Q: What does r²SCAN+rVV10 give for K2Hg3Ge2Se8 (Aea2)?
A: The enthalpy of formation is -0.60 eV per atom.

Q: What does HSE06+D3 give for CdGa4As4S (R3m)?
A: The enthalpy of formation is -0.48 eV per atom.

Task: estimate the r²SCAN+rVV10 result for wurtzite CdS (P63mc).
Answer: enthalpy of formation -0.79 eV per atom
When it is measured, the formation enthalpy is -144 kJ/mol (298 K).

Q: What does r²SCANh give for Pb16Ti15GeO48 (I4/mmm)?
A: The enthalpy of formation is -2.46 eV per atom.

Task: estimate the DFT (r2SCAN) result for TaNbO4 (I41).
Answer: enthalpy of formation -2.84 eV per atom

Q: What does DFT (r2SCAN) give for La4Ag3Ga (Pmm2)?
A: The enthalpy of formation is -0.34 eV per atom.

Task: estimate the r²SCAN+U result for Fe2SiO4 (Pnma).
Answer: enthalpy of formation -2.20 eV per atom
When it is measured, the formation enthalpy is -1438 kJ/mol (fayalite, 298.15 K).

Task: estimate the DFT (r2SCAN) result for kyanite (Al2SiO5) (P-1).
Answer: enthalpy of formation -3.21 eV per atom
Experiment gives it a formation enthalpy of -2594 kJ/mol (kyanite, 298 K).

Q: What does DFT (r2SCAN) give for TiMo5 (C2/m)?
A: The enthalpy of formation is -0.12 eV per atom.

Q: What does DFT (r2SCAN) give for ZrNbN2 (P63/mmc)?
A: The enthalpy of formation is -1.53 eV per atom.

Task: estimate the DFT (r2SCAN) result for Sr3Ru2O7 (Ccce).
Answer: enthalpy of formation -2.23 eV per atom

Task: estimate the DFT (PBEsol) result for Nb36MnSi23 (Pmm2).
Answer: enthalpy of formation -0.68 eV per atom

Task: estimate the DFT (r2SCAN) result for Nb5Te4 (I4/m).
Answer: enthalpy of formation -0.44 eV per atom

Q: What does DFT (r2SCAN) give for CsTi4S8 (R-3m)?
A: The enthalpy of formation is -1.61 eV per atom.

Task: estimate the r²SCAN+rVV10 result for HgNi2Se3 (P-3m1).
Answer: enthalpy of formation -0.35 eV per atom

Q: What does DFT (r2SCAN) give for LuYO2(O2) (Cm)?
A: The enthalpy of formation is -3.21 eV per atom.

Task: estimate the r²SCAN+rVV10 result for Mn3FeS6 (R-3).
Answer: enthalpy of formation -0.81 eV per atom

Q: What does DFT (r2SCAN) give for Pd16B3 (C2/c)?
A: The enthalpy of formation is -0.22 eV per atom.

Q: What does DFT (r2SCAN) give for Y3VCo8 (R3m)?
A: The enthalpy of formation is -0.06 eV per atom.

Task: estimate the DFT (r2SCAN) result for Ca4ReN4 (P-1).
Answer: enthalpy of formation -0.93 eV per atom

Task: estimate the DFT (r2SCAN) result for La2Ti2O7 (Cmc21).
Answer: enthalpy of formation -3.63 eV per atom

Task: estimate the DFT (r2SCAN) result for Co8Rh15WS32 (R-3m).
Answer: enthalpy of formation -0.59 eV per atom

Task: estimate the r²SCAN+rVV10 result for Fe5Ni7 (C2/m).
Answer: enthalpy of formation -0.07 eV per atom

Task: estimate the r²SCANh result for Cd7ZnTe8 (F-43m).
Answer: enthalpy of formation -0.61 eV per atom

Task: estimate the DFT (r2SCAN) result for CaZn11 (I41/amd).
Answer: enthalpy of formation -0.20 eV per atom

Task: estimate the r²SCAN+D4 result for zinc-blende AlAs (F-43m).
Answer: enthalpy of formation -0.61 eV per atom
In experiments on it, the formation enthalpy is -116.3 kJ/mol (cubic, 298 K).

Q: What does r²SCAN+U give for Ca8InCr7F40 (P-1)?
A: The enthalpy of formation is -3.54 eV per atom.

Q: What does DFT (r2SCAN) give for Mo4FeB3 (I4/mcm)?
A: The enthalpy of formation is -0.39 eV per atom.

Task: estimate the r²SCAN+rVV10 result for Nb3As (P42/n).
Answer: enthalpy of formation -0.53 eV per atom

Task: estimate the B3LYP result for MnIn8Si7O28 (Cm).
Answer: enthalpy of formation -2.31 eV per atom

Q: What does DFT (r2SCAN) give for AlSbO4 (Cmmm)?
A: The enthalpy of formation is -2.31 eV per atom.

Task: estimate the r²SCAN+rVV10 result for K3SbTe3 (P213).
Answer: enthalpy of formation -0.93 eV per atom